Calculated properties

Within RPBE, Al_3 on F-terminated TiN(111), F filling every site of the next N layer (lowest total energy among the structures sampled, no cluster-surface reaction) (remark: the same calculation in r2SCAN+rVV10 missed its lab check; rests on an intact structure that is metastable against reacting with the surface; an idealized termination) is found to have an E_form per atom (vs. bulk metal) of 1.86 eV and an average binding energy per atom of the supported cluster, free-atom reference (positive = bound) of 1.30 eV.